Calculated properties

With r2SCAN ΔSCF, we obtain for a Ga atom (neighbours O at 1.81, 1.85 and 1.95 Å; H at 1.55 Å; nearest metal Ga at 2.73 Å; 1.55 Å from the defect) at an O vacancy holding one H (charge +1; as H on metal; the missing O was bonded to 3 Ga; nearest metals Ga at 1.6 Å, Ga at 2.0 Å, Ga at 3.0 Å, Ga at 3.1 Å and Zn at 3.3 Å) in amorphous Ga-Zn-O with Ga:Zn = 5:1 (remark: not checked against measurements; a learned potential made the glass; includes a lasting rearrangement of the glass; without the cell's charged background, about 0.2 eV higher per unit of positive charge) a Ga 2p core-level shift (CLS) from the mean Ga binding energy in the pristine film of -0.06 eV.

Calculations on a Ga atom (with a share of the trapped electrons; neighbours O at 1.89, 1.93 and 1.96 Å; nearest metal Ga at 2.63 Å; 1.49 Å from the defect) at an O vacancy (charge 0; the missing O was bonded to 3 Ga; nearest metals Ga at 1.5 Å, Ga at 1.5 Å, Ga at 2.4 Å, Ga at 3.0 Å and Ga at 3.0 Å) in amorphous In-Ga-O with In:Ga = 1:2 with HSE06 ΔSCF on r2SCAN geometries (remark: not checked against measurements; a learned potential made the glass) yield a Ga 2p core-level shift (CLS) from the mean Ga binding energy in the pristine film of 0.16 eV.

Calculations on a Ga atom (with a share of the trapped electrons; neighbours O at 1.89, 1.91 and 1.95 Å; nearest metal In at 2.66 Å; 1.62 Å from the defect) at an O vacancy holding one H (charge -1; as H on metal; the missing O was bonded to 3 In and 1 Ga; nearest metals Ga at 1.6 Å, In at 1.8 Å, In at 2.3 Å, In at 2.7 Å and In at 3.4 Å) in amorphous In-Ga-Zn oxide (In:Ga:Zn = 3:1:1) with r2SCAN ΔSCF (remark: not checked against measurements; a learned potential made the glass; metals trap two of the electrons, and in HSE06 such forms are almost never as stable as charge +1; without the cell's charged background, about 0.2 eV higher per unit of positive charge) yield a Ga 2p core-level shift (CLS) from the mean Ga binding energy in the pristine film of -0.27 eV.

With HSE06 ΔSCF, we obtain for a Ga atom (bonded to 3 N at 1.88 to 1.89 Å; 0.0 Å from the defect's centre; 1.1 Å into the Al0.25Ga0.75N from the interface at the metal face (0001) of Al0.25Ga0.75N) at a Ga dangling bond (backed by three N) (charge +1; 1.1 Å into the Al0.25Ga0.75N from the interface at the metal face (0001) of Al0.25Ga0.75N) in a stack of polar-oriented Al₀.₂₅Ga₀.₇₅N with Si₃N₄ overlayers (remark: atoms' shifts narrowly missed their lab check; one small model of the interface) an EB(Ga 2p, with defect) − EB(Ga 2p, same atom without defect) of 1.42 eV.

With r2SCAN ΔSCF on HSE06 geometries, we obtain for a Ga atom (bonded to 4 N at 1.92 to 2.10 Å; 4.6 Å from the defect's centre; 1.5 Å into the GaN from the interface at the Ga face (0001) of GaN) at a Ga vacancy (charge -3; 6.1 Å into the GaN from the interface at the Ga face (0001) of GaN) in a stack of GaN(0001) with an overlayer of Al₂O₃ (remark: atoms' shifts narrowly missed their lab check; one small model of the interface; the glass has partly ordered) an EB(Ga 2p, with defect) − EB(Ga 2p, same atom without defect) of -1.19 eV.

Calculations on a Ga atom (with a share of the trapped electrons; neighbours O at 1.86, 1.88 and 1.90 Å; nearest metal Zn at 2.45 Å; 1.64 Å from the defect) at an O vacancy (charge 0; the missing O was bonded to 1 Ga and 3 Zn; nearest metals Zn at 1.5 Å, Ga at 1.6 Å, Zn at 2.0 Å, Zn at 2.7 Å and Zn at 3.5 Å) in amorphous In-Ga-Zn-O (In:Ga:Zn = 1:3:6) with r2SCAN ΔSCF (remark: not checked against measurements; a learned potential made the glass) yield a Ga 2p core-level shift (CLS) from the mean Ga binding energy in the pristine film of -0.58 eV.

Calculations on a Ga atom (neighbours O at 1.92, 1.94 and 2.05 Å; H at 1.70 Å; nearest metal Ga at 2.54 Å; 1.7 Å from the defect) at an O vacancy holding one H (charge -1; as H on metal; the missing O was bonded to 2 In and 2 Ga; nearest metals Ga at 1.9 Å, In at 2.1 Å, In at 2.2 Å, Ga at 2.3 Å and Ga at 3.6 Å) in amorphous In-Ga-O with In:Ga = 1:1 with HSE06 ΔSCF on r2SCAN geometries (remark: not checked against measurements; a learned potential made the glass; metals trap two of the electrons, and in HSE06 such forms are almost never as stable as charge +1; without the cell's charged background, about 0.2 eV higher per unit of positive charge) yield a Ga 2p core-level shift (CLS) from the mean Ga binding energy in the pristine film of -0.78 eV.

Calculations on a Ga atom (neighbours O at 1.85, 1.87 and 1.91 Å; H at 1.54 Å; nearest metal Ga at 3.02 Å; 1.54 Å from the defect) at interstitial H (charge -1; as H on metal; nearest metals Ga at 1.5 Å, Ga at 2.2 Å, Ga at 2.7 Å, Ga at 2.8 Å and Ga at 2.9 Å) in amorphous Ga2O3 with r2SCAN ΔSCF (remark: not checked against measurements; a learned potential made the glass; usually not the lowest form at this charge; without the cell's charged background, about 0.2 eV higher per unit of positive charge) yield a Ga 2p core-level shift (CLS) from the mean Ga binding energy in the pristine film of -0.29 eV.